First-principles data

Crystal	Case	Theory	Remark	Reactive adsorption energy from the gas (negative if exothermic) [eV]
HBr adsorbed on InP(100)-(2×2), ending in P dimers with one H each	coverage 0.72 per nm², reacted: split into Br (on In) and H (on P), 1 Br-H bond opened	HSE06-D3//r²SCAN+rVV10	not checked against measurements; other products may be lower	-1.32
SiHCl₃ on fluorinated cubic bixbyite In₂O₃(111) with F_br at 3.4 nm⁻²	coverage 0.56 per nm², reacted: split into SiCl3 (on O) and H (on F and O), 1 Si-H bond opened	rev-vdW-DF2//r²SCAN+rVV10	not checked against measurements; electrons probably enter the slab's conduction band, so it's sensitive to the cell and method; other products may be lower	-1.94
adsorbed CF₂ on α-quartz SiO₂(0001) carrying 9.7 F per square nanometre	coverage 0.70 per nm², reacted: CF3 (with F from the surface, on Si)	HSE06-D3//r²SCAN+rVV10	not checked against measurements; other products may be lower	-0.82
HBr on fluorinated cubic bixbyite Y₂O₃(111) at 9.3 F nm⁻²	coverage 0.52 per nm², reacted: split into Br (on Y) and H (on O), 1 Br-H bond opened	HSE06-D3//r²SCAN+rVV10	not checked against measurements; one of several forms of this termination; other products may be lower	-1.86
GaEt3 adsorbed on fluorinated rutile TiO2(110), with 5.2 terminal F and 5.2 bridging F per nm²	coverage 0.87 per nm², reacted: split into GaC4H10 (on F) and C2H5 (on F), 1 Ga-C bond opened	HSE06-D3//r²SCAN+rVV10	not checked against measurements; the program warned about an electronic state; a self-trapped state could be lower; the gap nearly closes, so it's sensitive to the cell and method; depends on the slab's thickness; the surface is metastable, as it has a lower form	-1.68
Si₂H₆ adsorbed on bare wurtzite-phase ZnO(101̄0)	coverage 0.75 per nm², reacted: split into Si2H4 (on O and Zn) and 2 × H (on Zn), 2 Si-H bonds opened	RPBE-D3//r²SCAN+rVV10	not checked against measurements; other products may be lower	-2.42
iPrOH adsorbed on bare monoclinic HfO2(001)	coverage 0.95 per nm², reacted: split into C3H7O (on Hf) and H (on O), 1 O-H bond opened	rev-vdW-DF2//r²SCAN+rVV10	the surface is metastable, as it has a lower form; other products may be lower	-2.62
EtSH adsorbed on bare 4H-SiC(11-20)	coverage 0.93 per nm², reacted: split into C2H5S (on Si) and H (on C), 1 S-H bond opened	rev-vdW-DF2//r²SCAN+rVV10	the same calculation in r2SCAN+rVV10 missed its lab check; other products may be lower	-3.04
SiH₃(NiPr₂) on the clean Ti-terminated TiN(111) surface	coverage 1.08 per nm², reacted: split into SiC6H14N (on Ti) and 3 × H (on Ti), 2 Si-H and 1 C-H bonds opened	r²SCAN+rVV10	this method missed its lab check; the slab's magnetism is unchecked; the slab's magnetism is probably much exaggerated; other products may be lower	-5.92
Ru(101̄0) with adsorbed BCl₃ and no other surface species or termination layer	coverage 1.09 per nm², reacted: split into BCl (on Ru) and 2 × Cl (on Ru), 2 B-Cl bonds opened	r²SCAN+rVV10	this method missed its lab check; other products may be lower	-4.41
Nb(110) with adsorbed HBr and no other surface species or termination layer	coverage 0.81 per nm², reacted: split into Br (on Nb) and H (on Nb), 1 Br-H bond opened	r²SCAN+rVV10	this method missed its lab check; other products may be lower	-4.07
H₂ adsorbed on a bare GaN(101̄0) slab	coverage 1.01 per nm², reacted: split into H (on N) and H (on Ga), 1 H-H bond opened	r²SCAN+rVV10	not checked against measurements; other products may be lower	-1.45
Pd(111) with adsorbed ClF₃ and no other surface species or termination layer	coverage 0.95 per nm², reacted: split into Cl (on Pd) and 3 × F (on Pd), 3 Cl-F bonds opened	r²SCAN+rVV10	this method missed its lab check	-6.92
Ta(110) with adsorbed MoCl₅ and no other surface species or termination layer	coverage 0.81 per nm², reacted: split into Mo (on Ta) and 5 × Cl (on Ta), 5 Mo-Cl bonds opened	rev-vdW-DF2	the same calculation in r2SCAN+rVV10 missed its lab check; other products may be lower	-9.75
W(CO)₆ on a (2×1)-O overlayer at threefold hollows on W(110), θ_O = 1/2 ML	coverage 0.88 per nm², reacted: split into WC5O5 (on W) and CO (on W), 1 W-C bond opened	r²SCAN+rVV10	not checked against measurements; other products may be lower	-1.39
NO adsorbed on H-terminated Si(110), with one H on each top Si atom	coverage 0.80 per nm², reacted: its N on 2 Si, inserted into a surface bond, and in the surface 1 Si-Si bond opened	RPBE-D3//r²SCAN+rVV10	not checked against measurements; other products may be lower	-0.42
NH₂ on an a-Ta₂O₅ surface with an OH density of 4.7 nm⁻²	coverage 0.79 per nm², reacted: NH4 (with H2 from the surface, unbound)	rev-vdW-DF2//r²SCAN+rVV10	not checked against measurements; one small patch, and a learned potential made the glass; the surface is metastable, as it has a lower form; other products may be lower	-1.20
SiMe3Cl adsorbed on bare monoclinic ZrO2(001)	coverage 0.93 per nm², reacted: split into SiC3H9 (on O) and Cl (on Zr), 1 Si-Cl bond opened	HSE06-D3//r²SCAN+rVV10	not checked against measurements; the surface is metastable, as it has a lower form; other products may be lower	-3.27
GaMe3 adsorbed on bare RuO2(110)	coverage 0.85 per nm², reacted: split into GaC2H6 (on O and Ru) and CH3 (on O), 1 Ga-C bond opened	rev-vdW-DF2	the same calculation in r2SCAN+rVV10 missed its lab check; other products may be lower	-2.68
atomic N adsorbed on hydroxylated α-Al2O3(0001), with 5.1 terminal OH and 5.1 bridging OH per nm²	coverage 0.73 per nm², reacted: NH (with H from the surface, on Al and O)	r²SCAN+rVV10	not checked against measurements; other products may be lower	-1.67
θ-TaN(0001) with a full layer of NH in the next N sites and adsorbed SiH₂I₂	coverage 1.12 per nm², reacted: split into SiH2I (on N) and I (unbound), 1 I-Si bond opened	rev-vdW-DF2	not checked against measurements; an idealized termination; other products may be lower	-0.56
MoCl₅ on defective single-layer MoS₂ (unsupported), with 1 in 16 S sites of the top S layer vacant	coverage 0.72 per nm², reacted: split into MoCl4 (unbound) and Cl (on Mo), 1 Mo-Cl bond opened	HSE06-D3//r²SCAN+rVV10	not checked against measurements; other products may be lower	-2.41
InMe3 adsorbed on Ge(100)-(2×1), with one SH and one H on each dimer, and every SH on the same side of the row	coverage 0.78 per nm², reacted: split into InC2H7S (with SH from the surface, on S) and CH3 (on Ge), 1 In-C bond opened	HSE06-D3//r²SCAN+rVV10	not checked against measurements; other products may be lower	-1.38
Ti(0001) with adsorbed C₂H₄ and no other surface species or termination layer	coverage 0.84 per nm², reacted: split into C2H2 (on Ti) and 2 × H (on Ti), 2 C-H bonds opened	r²SCAN+rVV10	this method missed its lab check; the slab's magnetism is unchecked; the slab's magnetism is probably much exaggerated; other products may be lower	-4.35